{"compound": "gamma-Cu9In4", "system": "at 10 GPa", "method": "PET-OMAD-S (machine-learned potential)", "remark": "without LO-TO splitting", "ω_max(Γ) [cm-1]": 267}
{"compound": "Mg2Cd3SeTe4", "space_group": "Cm", "method": "PET-MAD-S 1.6 (machine-learned potential)", "remark": "without LO-TO splitting", "ω_max(Γ) [cm-1]": 275}
{"compound": "Cu1 Sb3 Sr2 Zn2", "space_group": "P6_3/mmc", "method": "MACE-MPA-0+D3(BJ) (machine-learned potential)", "remark": "without LO-TO splitting", "ω_max(Γ) [cm-1]": 176}
{"compound": "Al7 As4 P1 Sb2", "space_group": "R3m", "method": "BEEF-vdW", "remark": "without LO-TO splitting", "ω_max(Γ) [cm-1]": 425}
{"compound": "alpha-cristobalite GeO2", "space_group": "P4_12_12", "method": "hybrid DFT (HSE06)", "remark": "without LO-TO splitting", "ω_max(Γ) [cm-1]": 980, "lab value": "GeO2 (rutile, P42/mnm): highest zone-centre phonon 870 cm⁻¹ (B2g Raman)"}
{"compound": "Ba1 Ca1 O4 Sn1", "space_group": "Cmc2_1", "method": "SevenNet-0 (machine-learned potential)", "remark": "without LO-TO splitting", "ω_max(Γ) [cm-1]": 673}
{"compound": "Al1 La1 Pt1", "space_group": "C2/m", "method": "DFT (PBEsol)", "remark": "without LO-TO splitting", "ω_max(Γ) [cm-1]": 324}
{"compound": "Bi2 Mn1 O6", "space_group": "P-31m", "method": "PET-OMat-S (machine-learned potential)", "remark": "not the ground state; without LO-TO splitting", "ω_max(Γ) [cm-1]": 518}
{"compound": "Fe1 Ga1 V1", "space_group": "I4mm", "method": "hybrid DFT (HSE06)", "remark": "without LO-TO splitting", "ω_max(Γ) [cm-1]": 398}
{"compound": "C10H10Cl2HgN6O2", "space_group": "P-1", "method": "PET-OMAD-S+D3(BJ) (machine-learned potential)", "remark": "without LO-TO splitting", "ω_max(Γ) [cm-1]": 3365}
{"compound": "Ag2 Si1 Te4 Zn1", "space_group": "I-4", "method": "DFT (PBEsol)", "remark": "without LO-TO splitting", "ω_max(Γ) [cm-1]": 334}
{"compound": "Ca1 O6 P1 Pd1", "space_group": "P312", "method": "DFT (PBEsol)", "remark": "without LO-TO splitting", "ω_max(Γ) [cm-1]": 731}
{"compound": "Lu1 Mo1 N3", "space_group": "Ama2", "method": "PET-OMAD-S (machine-learned potential)", "remark": "without LO-TO splitting", "ω_max(Γ) [cm-1]": 868}
{"compound": "Co7 Fe1", "space_group": "Imm2", "method": "MACE-MPA-0 (machine-learned potential)", "remark": "without LO-TO splitting", "ω_max(Γ) [cm-1]": 230}
{"compound": "Al1 Ca1 Ir1 Ti1", "space_group": "F-43m", "method": "N12", "remark": "without LO-TO splitting", "ω_max(Γ) [cm-1]": 333}
{"compound": "Fe1 H6 Yb2", "space_group": "Fm-3m", "method": "DFT (PBEsol)", "remark": "without LO-TO splitting", "ω_max(Γ) [cm-1]": 1755}